compound & symmetry & system & theory & result & experiment \\
\hline
Ga2Al2NAs3 & P-4m2, #115 & +1.5% (001) biaxial strain & r²SCAN & onset of strong absorption (10 per μm) 1.841 eV; reflectance at 589 nm 30.66 %; refractive index at 589 nm 3.346; extinction coefficient at 589 nm 0.642; refractive index at 193 nm 1.719; extinction coefficient at 193 nm 2.801 & - \\
Na3SF & Pm-3m & - & HSE & onset of strong absorption (10 per μm) 4.500 eV; reflectance at 589 nm 8.096 %; refractive index at 589 nm 1.795; extinction coefficient at 589 nm 0.000; refractive index at 193 nm 2.094; extinction coefficient at 193 nm 0.558 & - \\
zinc monoxide (ZnO) & P3m1, #156 & +3.6% (0001) biaxial strain & M08-HX & onset of strong absorption (10 per μm) 5.852 eV; reflectance at 589 nm 7.103 %; refractive index at 589 nm 1.727; extinction coefficient at 589 nm 0.000; refractive index at 193 nm 1.927; extinction coefficient at 193 nm 0.335 & unstrained ZnO (zincite, P63mc): refractive index 2.013 (at 589 nm) \\
M'-lutetium orthotantalate & P2/c, #13 & - & r²SCAN & onset of strong absorption (10 per μm) 5.077 eV; reflectance at 589 nm 14.07 %; refractive index at 589 nm 2.200; extinction coefficient at 589 nm 0.000; refractive index at 193 nm 2.494; extinction coefficient at 193 nm 0.954 & - \\
InAl2As3 & Cc, #9 & - & mBJ & onset of strong absorption (10 per μm) 2.854 eV; reflectance at 589 nm 29.68 %; refractive index at 589 nm 3.394; extinction coefficient at 589 nm 0.022; refractive index at 193 nm 1.418; extinction coefficient at 193 nm 2.599 & - \\
K2PdS2 & Cmc2_1, #36 & - & r²SCAN & onset of strong absorption (10 per μm) 2.376 eV; reflectance at 589 nm 24.50 %; refractive index at 589 nm 2.938; extinction coefficient at 589 nm 0.240; refractive index at 193 nm 1.577; extinction coefficient at 193 nm 1.010 & - \\
Sb2S3 & P21/m & - & r²SCAN+D3(BJ) & onset of strong absorption (10 per μm) 1.601 eV; reflectance at 589 nm 47.02 %; refractive index at 589 nm 4.556; extinction coefficient at 589 nm 1.879; refractive index at 193 nm 1.287; extinction coefficient at 193 nm 1.962 & Sb2S3 (amorphous): refractive index 2.943 (at 800 nm, ellipsometry) \\
Hf2ZrSiS8 & P-42m & - & GAM & onset of strong absorption (10 per μm) 2.064 eV; reflectance at 589 nm 36.36 %; refractive index at 589 nm 3.952; extinction coefficient at 589 nm 0.563; refractive index at 193 nm 1.714; extinction coefficient at 193 nm 2.018 & - \\
wurtzite-derived Mg2PN3 & - & - & HSE & onset of strong absorption (10 per μm) 6.443 eV; reflectance at 589 nm 10.22 %; refractive index at 589 nm 1.940; extinction coefficient at 589 nm 0.000; refractive index at 193 nm 2.507; extinction coefficient at 193 nm 0.143 & - \\
BaBi2S4 & Cmcm, #63 & - & r²SCAN & onset of strong absorption (10 per μm) 2.243 eV; reflectance at 589 nm 36.75 %; refractive index at 589 nm 4.052; refractive index at 193 nm 1.379; extinction coefficient at 193 nm 1.456 & - \\
Ag3Mg2F7 & I4/mmm, #139 & pressure: 16 GPa & GGA-PBEsol & onset of strong absorption (10 per μm) 4.541 eV; reflectance at 589 nm 8.404 %; refractive index at 589 nm 1.816; extinction coefficient at 589 nm 0.025; refractive index at 193 nm 1.697; extinction coefficient at 193 nm 0.379 & - \\
LiBaAgHfS4 & P-42c, #112 & - & HSE & onset of strong absorption (10 per μm) 3.768 eV; reflectance at 589 nm 15.96 %; refractive index at 589 nm 2.331; extinction coefficient at 589 nm 0.000; refractive index at 193 nm 2.129; extinction coefficient at 193 nm 1.544 & - \\